Formula & Space group & Case & Functional & Result & measured \\
\hline
Bi2RuAlO6 & R-3 & - & MACE-MPA-0 (machine-learned potential) & G$_H$ 46.89 GPa; modulus of elasticity (Hill average) 123.6 GPa; Poisson's ratio (Voigt–Reuss–Hill average) 0.318; longitudinal sound speed in the polycrystalline material 4.460 km s⁻¹; transverse wave speed c$_T$ in a polycrystalline solid 2.304 km s⁻¹; Debye temperature Θ$_D$ from the average sound velocity 334.8 K & - \\
Nb$_3$AlC$_2$ & #194 & -1.5% uniaxial deformation along [0001] & PBE+SOC & calculated band-gap energy 0.00 eV & - \\
SrZrO$_3$ & #99 & under 3 GPa & GLLB-SC & calculated band-gap energy 6.45 eV & - \\
Al$_2$PAs & #8 & +1.6% (001) biaxial strain, out-of-plane dimension fixed & PBE & calculated band-gap energy 1.50 eV & - \\
In$_2$Ge$_2$O$_7$ & #227 & (110) in-plane biaxial strain of +0.5% & r2SCAN & calculated band-gap energy 2.01 eV & unstrained In2Ge2O7 (C2/m): band gap = 4.43 eV \\
RbBr & #221 & (001) in-plane biaxial strain of -2% & HSE06@PBE & calculated band-gap energy 5.70 eV & unstrained RbBr (rock salt, Fm-3m): band gap = 7.2 eV (mostly low-temperature values) \\
Ga2TeSe & P-3m1 & - & PET-OMAD-S+D3(BJ) (machine-learned potential) & formation energy per atom -0.36 eV atom⁻¹ & - \\
SnSi$_3$O$_8$ & #12 & (010) in-plane biaxial strain of -2% & PET-OMat-S (machine-learned potential) & strain energy 9.619 meV atom⁻¹; average in-plane stress (σ$_{xx}$ + σ$_{yy}$)/2 (tensile > 0) -8.934 GPa & - \\
K$_2$SbNbO$_6$ & #6 & +3% shear, axes [100] and [010] & SevenNet-l3i5 (machine-learned potential) & strain energy 3.207 meV atom⁻¹; shear stress τ 2.586 GPa & - \\
Ti3VO8 & Cm & - & PBE+U & calculated band-gap energy 2.24 eV & - \\
HfSnTe4 & Imma, orthorhombic & - & PBEsol & density ρ 7.176 g/cm3; average nearest-neighbor distance 2.880 Å; unit cell dimension a 7.777 Å; lattice constant b 8.110 Å; c 11.85 Å; mean distance between the tellurium site and the 3 closest atoms 2.925 Å & - \\
Mg$_3$O$_2$S & #164 & - & revTPSS & calculated band-gap energy 0.50 eV & - \\